Computed values

crystal; method; remark; base-10 logarithm of the forward reaction rate constant in s⁻¹ at 200 °C; base-10 logarithm of the forward reaction rate constant in s⁻¹ at 300 °C; base-10 logarithm of the forward reaction rate constant in s⁻¹ at 400 °C; log10 of the backward rate constant in site⁻¹ s⁻¹ at 300 °C and unit coverages; log10 of the fraction of gas-phase collisions with the surface that lead to reaction at 300 °C
dissociation of adsorbed CO2 into adsorbed CO and O on the Al/Co-terminated CoAl(110) surface; harmonic transition-state theory on optB88-vdW//rev-vdW-DF2; the same calculation in rev-vdW-DF2 missed its lab check on barriers; 11.4; 11.8; 12.1; -2.0; 0.0